First-principles data

1. bare Ge(100), with buckled dimers (p(2×2)), C atom (bonded to 2 H and 2 C; one of 2 alike) of intact adsorbed BuSH, coverage 0.78 per nm²: PBEsol ΔSCF on r²SCAN+rVV10 geometries (remark: its lab check passed, but had no case like this) C 1s core-level binding energy (CLBE, from the surface's pre-adsorption vacuum level, aligned to one measured peak) 289.96 eV
2. ordered Hf<sub>0.5</sub>Zr<sub>0.5</sub>O<sub>2</sub> (P2<sub>1</sub>), manganese on the zirconium site, ordered phase of the alloy: DD-RSH-CAM Mn–O nearest-neighbour bond length for charge -2 2.10 Å, manganese displacement from the lattice site in the -2 charge state 0.10 Å, Mn–O nearest-neighbour bond length for charge -3 2.09 Å, manganese displacement from the lattice site in the -3 charge state 0.11 Å
3. tetragonal GeO<sub>2</sub>, boron interstitial, charge state +3, free-carrier scattering neglected, directionally averaged: HSE06 (partly with r²SCAN force constants) + T-matrix and Boltzmann transport (remark: the same calculation in r2SCAN missed its lab check on dopants that give free carriers; the defect's scattering is probably a little low) number density of defects degrading the 300 K lattice thermal conductivity by 10% 2.4e+19 per cm³, number density of defects degrading the 300 K lattice thermal conductivity by 50% 3.4e+20 per cm³
4. Si→Sb substitution at the coincident-site-lattice interface of C54 TiSi<sub>2</sub>(001) and two-layer graphene, one solute per 0.59 nm², 1:4 surface-cell ratio, relative rotation 0.1°, graphene under -2.8% and -3.4% strain, lattice constants a < b < c: RPBE+D4 (remark: the same calculation in r2SCAN missed its lab check; an idealized interface, with no sites tried inside the graphene; the fracture surfaces are metastable) Rice-Wang change in work of separation per solute atom, solute on the TiSi<sub>2</sub> fracture surface (negative if embrittling) 0.12 eV